Calculated properties

At the r²SCAN level, B2 S4 Sr1 (space group #14) shows a ρ of 2.97 g cm⁻³, an energy relative to the most stable decomposition products of -18 meV/atom and a cohesive energy of the solid of 4.81 eV atom⁻¹.

According to AFQMC on cohesion (with the RPA's size correction), rubidium aluminate (space group #227) has a cohesive energy from auxiliary-field quantum Monte Carlo of 5.28 eV atom⁻¹ and a ratio of the correlation contribution to the total cohesive energy of 31.3 %.

At the diffusion Monte Carlo on cohesion (with LDA's fixed nodes, against r2SCAN) level, K1 Mg1 P1 (space group #129) shows a DMC correction to E_coh of -0.05 eV atom⁻¹.

At the r²SCAN level, Co2 Sc1 Si2 (0 0 1) (space group #139) (no spin) shows a surface formation energy of 1.87 J m⁻².